A sheet of Ti2SSe3 (-1.5% uniaxial strain in its plane, at right angles to a shortest lattice vector) was studied in PBE, where its vacuum work function equals 5.27 eV.
orthorhombic Ba$_2$Ni$_3$As$_2$P$_2$ in Ibam was studied in PBE, where its total magnetic moment per atom equals 0.00 Bohr magnetons per atom.
Within vdW-DF-cx, monoclinic TaMo$_3$S$_7$Te in Cm (biaxially strained by -1% in the (100) plane) is found to have a volume of 18.7 Å³ per atom.
Within PBE, L12 ScPt$_3$ is found to have a calculated electronic band gap of 0.00 eV.
Within rev-vdW-DF2, orthorhombic Hf$_2$ZrTiO$_8$ in C222 (biaxially strained by +1.5% in the (001) plane) (remark: doubtful) is found to have a CBM effective mass of 0.91 m0.
rhombohedral SnGeSeTe in R3m (under +3.38% shear between [0001] and [1$\bar{1}$00]) was studied in r²SCAN, where its CBM effective mass equals 0.16 m0.
Within PET-OMAD-S (machine-learned potential), MgSiN2 in P-6m2 (remark: doubtful: it includes the strain energy of another functional's geometry) is found to have an E$_f$ of 0.38 eV atom⁻¹.
Ba3Ca in Fm-3m was studied in LDA (remark: doubtful: it includes the strain energy of another functional's geometry), where its E$_f$ equals 0.07 eV atom⁻¹.